Calculated properties

With r2SCAN, we obtain for Zr incorporated on the Y sublattice in YPdGe₂ (yttrium palladium germanide) (P2₁/m, monoclinic) (1-in-8 replacement) an electronic density of states near the Fermi level (within about 0.4 eV) of 0.325 states/eV per atom.
Calculations on a neutral Nb vacancy in intermetallic TaNb₂W₅ (I4/mmm, tetragonal) (pure-element reservoirs, 32-atom supercell) with r2SCAN+SOC (remark: doubtful: it includes the strain energy of another functional's geometry) yield a ΔE_f of 5.18 eV.
Calculations on the (101) surface of Zr5Fe4Rh (P4/mmm) (6.2 Å film) with HSE06 yield an electronic density of states near the Fermi level (within about 0.2 eV) of 0.434 states/eV per atom, a spin polarization ratio near the Fermi energy of -0.82 % and a largest atomic spin magnetic moment of 2.937 μ_B.
With PBEsol, we obtain for the (100) surface plane of intermetallic Y₂IrNiAl (Imm2, orthorhombic) (6.2-Å-thick slab) a calculated electronic band gap of 0.00 eV.